At the r2SCAN meta-GGA level, an O atom (neighbours Ga at 1.82 Å (which has 4 O), Ga at 1.96 Å (6 O), Zn at 1.97 Å (5 O)) in amorphous indium gallium zinc oxide with an atomic ratio of In:Ga:Zn = 1:2:1 (pristine, quenched model 3) (remark: not checked against measurements; a learned potential made the glass) shows an initial-state oxygen 1s core-electron binding energy minus its mean value in the film without defects of -0.17 eV.
At the r2SCAN meta-GGA level, an O atom (bonded to 1 In, 2 Ga and 1 Zn; 3.68 Å from the defect) at an O vacancy holding one H (charge -1; as H on metal; the missing O was bonded to 2 In and 1 Zn; nearest metals In at 1.6 Å, In at 2.1 Å, In at 2.2 Å, Zn at 2.6 Å and Zn at 3.1 Å) in amorphous indium gallium zinc oxide with an atomic ratio of In:Ga:Zn = 3:1:1 (remark: not checked against measurements; a learned potential made the glass; it may ionize in a larger cell; metals trap two of the electrons, and in HSE06 such forms are almost never as stable as charge +1; without the cell's charged background, about 0.2 eV higher per unit of positive charge; with the core hole its sign may differ) shows an initial-state oxygen 1s core-electron binding energy minus its mean value in the film without defects of 0.16 eV and an initial-state contribution to the O 1s binding energy shift, referenced to the same atom with no defect present of 0.02 eV.
At the r2SCAN meta-GGA level, an O atom (bonded to 2 In, 1 Ga and 1 Zn; to 3 In and 1 Zn without the defect; 3.33 Å from the defect) at interstitial H (charge -1; as a hydroxyl; nearest metals Zn at 2.4 Å, Ga at 2.5 Å, In at 2.6 Å, In at 2.7 Å and In at 2.8 Å) in amorphous indium gallium zinc oxide with an atomic ratio of In:Ga:Zn = 5:1:3 (remark: not checked against measurements; a learned potential made the glass; metals trap two of the electrons, and in HSE06 such forms are almost never as stable as charge +1; without the cell's charged background, about 0.2 eV higher per unit of positive charge; with the core hole its sign may differ) shows an initial-state oxygen 1s core-electron binding energy minus its mean value in the film without defects of -0.64 eV and an initial-state contribution to the O 1s binding energy shift, referenced to the same atom with no defect present of -0.73 eV.
At the r2SCAN meta-GGA level, an O atom (neighbours Ga at 1.88 Å (which has 4 O), In at 2.04 Å (4 O), In at 2.19 Å (4 O); 3.09 Å from the defect) at an O vacancy (charge +2; the missing O was bonded to 1 In, 1 Ga and 1 Zn; nearest metals In at 2.4 Å, Zn at 2.5 Å, Ga at 3.0 Å, Ga at 3.4 Å and Zn at 3.8 Å) in low-density a-InGaZnO₄ (ρ = 4.75 g/cm³) (remark: not checked against measurements; a learned potential made the glass; includes a lasting rearrangement of the glass; without the cell's charged background, about 0.2 eV higher per unit of positive charge; with the core hole its sign may differ) shows an initial-state oxygen 1s core-electron binding energy minus its mean value in the film without defects of 0.64 eV and an initial-state contribution to the O 1s binding energy shift, referenced to the same atom with no defect present of 0.55 eV.
At the r2SCAN meta-GGA level, an O atom (bonded to 3 Ga; 3.31 Å from the defect) at an O vacancy holding one H (charge +1; as H on metal; the missing O was bonded to 3 Ga; nearest metals Ga at 1.8 Å, Ga at 2.0 Å, Ga at 2.9 Å, Ga at 3.0 Å and Ga at 3.4 Å) in amorphous-phase Ga₂O₃ (remark: not checked against measurements; a learned potential made the glass; without the cell's charged background, about 0.2 eV higher per unit of positive charge; with the core hole its sign may differ) shows an initial-state oxygen 1s core-electron binding energy minus its mean value in the film without defects of 0.48 eV and an initial-state contribution to the O 1s binding energy shift, referenced to the same atom with no defect present of -0.27 eV.
At the r2SCAN meta-GGA level, an O atom (bonded to 3 In; 3.86 Å from the defect) at interstitial H (charge -1; as a hydroxyl; nearest metals Ga at 2.4 Å, In at 2.5 Å, Ga at 2.6 Å, In at 2.6 Å and In at 2.7 Å) in a-InGaO (In:Ga = 2:1) (remark: not checked against measurements; a learned potential made the glass; metals trap two of the electrons, and in HSE06 such forms are almost never as stable as charge +1; without the cell's charged background, about 0.2 eV higher per unit of positive charge; with the core hole its sign may differ) shows an initial-state oxygen 1s core-electron binding energy minus its mean value in the film without defects of -0.36 eV and an initial-state contribution to the O 1s binding energy shift, referenced to the same atom with no defect present of 0.04 eV.
At the r2SCAN meta-GGA level, an O atom (bonded to 2 Ga and 1 Zn; 3.25 Å from the defect) at interstitial H (charge -1; as a hydroxyl; nearest metals Zn at 2.3 Å, Ga at 2.3 Å, Ga at 2.5 Å, Ga at 3.2 Å and Zn at 3.3 Å) in a-GaZnO (Ga:Zn = 1:1) (remark: not checked against measurements; a learned potential made the glass; it may ionize in a larger cell; metals trap two of the electrons, and in HSE06 such forms are almost never as stable as charge +1; includes a lasting rearrangement of the glass; without the cell's charged background, about 0.2 eV higher per unit of positive charge; with the core hole its sign may differ) shows an initial-state oxygen 1s core-electron binding energy minus its mean value in the film without defects of -0.35 eV and an initial-state contribution to the O 1s binding energy shift, referenced to the same atom with no defect present of -0.13 eV.
According to r2SCAN meta-GGA, an O atom (neighbours Ga at 1.81 Å (which has 4 O), Ga at 1.91 Å (4 O), In at 2.14 Å (5 O); 2.56 Å from the defect) at an O vacancy holding one H (charge +1; as H on metal; the missing O was bonded to 1 In and 2 Ga; nearest metals Ga at 1.9 Å, Ga at 2.0 Å, In at 2.3 Å, In at 3.3 Å and Ga at 3.5 Å) in a-InGaO (In:Ga = 1:2) (remark: not checked against measurements; a learned potential made the glass; without the cell's charged background, about 0.2 eV higher per unit of positive charge; with the core hole its sign may differ) has an initial-state oxygen 1s core-electron binding energy minus its mean value in the film without defects of 0.27 eV and an initial-state contribution to the O 1s binding energy shift, referenced to the same atom with no defect present of 0.48 eV.
At the r2SCAN meta-GGA level, an O atom (bonded to 3 In; 3.00 Å from the defect) at an O vacancy (charge +2; the missing O was bonded to 1 In and 2 Ga; nearest metals In at 2.0 Å, Ga at 2.6 Å, Ga at 2.7 Å, Zn at 3.1 Å and Zn at 3.3 Å) in amorphous indium gallium zinc oxide with an atomic ratio of In:Ga:Zn = 2:1:1 (remark: not checked against measurements; a learned potential made the glass; without the cell's charged background, about 0.2 eV higher per unit of positive charge; with the core hole its sign may differ) shows an initial-state oxygen 1s core-electron binding energy minus its mean value in the film without defects of -0.03 eV and an initial-state contribution to the O 1s binding energy shift, referenced to the same atom with no defect present of 0.30 eV.
At the r2SCAN meta-GGA level, an O atom (bonded to 2 Ga and 1 Zn; 3.11 Å from the defect) at interstitial H (charge -1; as a hydroxyl; nearest metals Ga at 2.5 Å, Zn at 2.5 Å, Ga at 2.6 Å, In at 3.0 Å and Zn at 3.4 Å) in amorphous indium gallium zinc oxide with an atomic ratio of In:Ga:Zn = 1:3:2 (remark: not checked against measurements; a learned potential made the glass; metals trap two of the electrons, and in HSE06 such forms are almost never as stable as charge +1; without the cell's charged background, about 0.2 eV higher per unit of positive charge; with the core hole its sign may differ) shows an initial-state oxygen 1s core-electron binding energy minus its mean value in the film without defects of 0.22 eV and an initial-state contribution to the O 1s binding energy shift, referenced to the same atom with no defect present of 0.02 eV.
According to r2SCAN meta-GGA, an O atom (bonded to 4 Zn; 3.56 Å from the defect) at an O vacancy holding two H (charge +2; as one H on metal and a hydroxyl; the missing O was bonded to 1 Ga and 3 Zn; nearest metals Ga at 1.7 Å, Zn at 2.0 Å, Zn at 2.1 Å, Zn at 2.4 Å and Ga at 3.3 Å) in amorphous indium gallium zinc oxide with an atomic ratio of In:Ga:Zn = 1:3:6 (remark: not checked against measurements; a learned potential made the glass; includes a lasting rearrangement of the glass; without the cell's charged background, about 0.2 eV higher per unit of positive charge; with the core hole its sign may differ) has an initial-state oxygen 1s core-electron binding energy minus its mean value in the film without defects of -0.12 eV and an initial-state contribution to the O 1s binding energy shift, referenced to the same atom with no defect present of 0.18 eV.
At the r2SCAN meta-GGA level, an O atom (bonded to 2 Ga and 1 Zn; 3.56 Å from the defect) at an O vacancy holding one H (charge -1; as H on metal; the missing O was bonded to 3 Ga; nearest metals Ga at 1.4 Å, Ga at 1.6 Å, Ga at 2.2 Å, Ga at 3.4 Å and Zn at 3.4 Å) in a-GaZnO (Ga:Zn = 2:1) (remark: not checked against measurements; a learned potential made the glass; metals trap two of the electrons, and in HSE06 such forms are almost never as stable as charge +1; without the cell's charged background, about 0.2 eV higher per unit of positive charge; with the core hole its sign may differ) shows an initial-state oxygen 1s core-electron binding energy minus its mean value in the film without defects of -0.31 eV and an initial-state contribution to the O 1s binding energy shift, referenced to the same atom with no defect present of 0.02 eV.